{"compound": "Al4Zr4Te3Se", "space_group": "I4mm", "method": "DFT (PBEsol)", "heat of formation [eV/atom]": -0.32}
{"compound": "β-bismuth orthotantalate", "system": "zirconium-for-tantalum substitution (site 2 of 2), 1 out of 4", "method": "SOGGA11", "remark": "doubtful: the moment doesn't fit the electron count, so bands are partly filled on this k-mesh", "total spin magnetic moment of the cell [μB]": 0.848, "maximum local spin moment [μB]": 0.158}
{"compound": "Zr2Nb3Fe", "space_group": "R-3m", "method": "r²SCAN+rVV10", "DOS within ~0.4 eV of EF [states/eV per atom]": 0.848}
{"compound": "CrIr4", "space_group": "I4/m", "method": "DFT-LDA", "DOS within ~0.2 eV of EF [states/eV per atom]": 0.955}
{"compound": "Hf2Ni12P7", "space_group": "P-6", "system": "tantalum-for-hafnium substitution (15-fold site), 1 out of 4", "method": "AM05", "remark": "doubtful: it includes the strain energy of another functional's geometry", "ΔE_sub [eV]": 1.53}
{"compound": "Cs3Ag3AsP", "space_group": "R3m", "method": "r²SCAN+D3(BJ)", "calculated band gap [eV]": 1.77}
{"compound": "YTiF6", "space_group": "Fm-3m", "method": "r2SCAN meta-GGA", "heat of formation [eV/atom]": -3.98}
{"compound": "Na3LiMn2Br4Cl4", "space_group": "Pm", "method": "HLE16", "remark": "doubtful", "directionally averaged hole effective mass (harmonic mean) [m_e]": 3.981}
{"compound": "TiNb3C2N2", "space_group": "R3m", "system": "neutral titanium-site vacancy, 32-atom host supercell, chemical potentials taken from the elemental phases", "method": "HSE06 hybrid DFT", "remark": "doubtful: it includes the strain energy of another functional's geometry", "energy of formation [eV]": 5.22}
{"compound": "Ga5Al3Se7S", "space_group": "P3m1", "method": "r²SCAN+rVV10", "remark": "doubtful: it includes the strain energy of another functional's geometry", "heat of formation [eV/atom]": -0.75}
{"compound": "Bi2Ge3O9", "space_group": "P6_3/m", "system": "arsenic-for-oxygen substitution (next to 1 Ge), 1 out of 18", "method": "HSE06 hybrid DFT", "calculated largest eigenvalue gap in the neighborhood of the Fermi level [eV]": 1.831, "calculated energy of the lowest unoccupied state relative to the highest occupied state [eV]": 1.831, "total spin magnetic moment of the cell [μB]": 1, "maximum local spin moment [μB]": 0.412}
{"compound": "La2TiIr3Si4", "space_group": "C222", "system": "arsenic-for-silicon substitution (site 2 of 3), 1 out of 12", "method": "r2SCAN meta-GGA", "DOS within ~0.4 eV of EF [states/eV per atom]": 0.591}